{"compound": "rhombohedral NaVO3", "space_group": "#161", "method": "r2SCAN meta-GGA", "electronic contribution to the dielectric constant from r2SCAN": 5.23}
{"compound": "GeH", "space_group": "P-3m1", "method": "r2SCAN+rVV10", "mean atomic volume [Å³/atom]": 17.1}
{"compound": "monoclinic Sr2La3Nb3O14", "space_group": "#5", "method": "r2SCAN with the gap of HSE06, with independent particles", "index of refraction of the film at 193 nm": 2.16}
{"compound": "orthorhombic MnSiN2", "space_group": "#33", "system": "temperature: 300", "method": "Boltzmann equation in r2SCAN", "mean relative phonon linewidth at 300 K (BTE, r2SCAN) [%]": 0.64, "off-diagonal share of the lattice thermal conductivity at 300 K from r2SCAN Boltzmann transport [%]": 0.47}
{"compound": "HgB4N4", "space_group": "P-6m2", "method": "r2SCAN meta-GGA", "calculated density [g/cm3]": 4.79, "energy above the lowest-energy combination of other phases [meV/atom]": 39, "cohesion energy [eV/atom]": 6.12, "Fermi-level density of states [per eV per atom]": 0.05}
{"compound": "tetragonal GaGe2P", "space_group": "#122", "method": "G0W0 with spin-orbit coupling", "theoretical bandgap energy [eV]": 0.99}
{"compound": "monoclinic Pt2SnO6 (001) surface", "space_group": "#6", "method": "r2SCAN meta-GGA", "remark": "may be polar", "surface energy per unit area [J m⁻²]": 0.62}
{"compound": "tetragonal CsZnInAs2", "space_group": "#131", "method": "HSE06+D3", "mean atomic volume [Å³/atom]": 26.6}